| Crystal | Symmetry | Functional | Lowest zone-center optical phonon frequency (negative if imaginary) [cm⁻¹] |
|---|---|---|---|
| monoclinic Al5 As3 P1 Sb1 | Cm | GFN1-xTB (tight binding) | 17.11 |
| alpha-GeTe | R3m | DFT-PBEsol | 79.63 |